- gas-phase reaction [IrCl(PF3)2]2 → 2 IrCl(PF3)2: PBE0-D3(BJ) (remark: not checked against measurements) dissociation enthalpy at 298 K 222.2 kJ/mol